Computed values

Within r2SCAN+rVV10, tetragonal Al1 Rh1 Ru1 W1 (space group P4mm, tetragonal) is found to have a density of states within about 0.2 eV of the Fermi level of 0.577 states/eV per atom and a mean Fermi velocity of 5.367 10⁵ m/s.

3C-SiC (space group F-43m, cubic) (+3.6% shear deformation between [001] and [110]) was studied in DFT-PBEsol, where its lowest optical phonon at the zone centre (negative if imaginary) equals 765.9 cm⁻¹.

Within DFT-PBEsol, orthorhombic C2 Ti1 W1 (space group Pmm2, orthorhombic) is found to have a volume of 10 Å³/atom.

Within DFT-PBEsol, cubic As1 Co1 S1 (space group P2_13, cubic) is found to have a formation energy of -0.6 eV/atom.

Within DFT-HSE06, antifluorite Na2S is found to have a computed band gap of 3.5 eV.

Within PET-OMat-S+D3(BJ) (machine-learned potential), tetragonal Al2 As1 B1 P2 (space group I-4m2, tetragonal) (remark: without LO-TO splitting) is found to have a highest zone-center phonon of 643 cm-1.

tetragonal Rh1 Ru2 Ta1 (space group P4/mmm, tetragonal) was studied in DFT-PBEsol, where its bulk modulus equals 302 GPa.

Within DFT-r2SCAN, TiTa2C3 (space group P-3m1) is found to have a density of states within about 0.2 eV of the Fermi level of 0.295 states/eV per atom.